Computed values

DFT-r2SCAN predicts that K2Mg(NH2)4 (P21/c) has a mean atomic volume of 11.0 Å^3/atom. r2SCAN+rVV10 gives CH3NH3SnI3 (Pm) an energy above hull (E_hull) of 41 meV/atom, an energy of cohesion of 3.25 eV atom⁻¹, a mass per unit volume of 3.67 g/cm3 and a formation energy with SOC of -0.386 eV atom⁻¹. r2SCAN+U gives K2GaNpCl6 (R3) a Np magnetic moment of 3.70 μB. r2SCAN+rVV10 gives Ba4NpS6 (R-3c) a magnitude of the Np spin magnetic moment with spin-orbit coupling of 2.77 μB and a total spin magnetic moment with spin-orbit coupling of 2.87 μB per formula unit.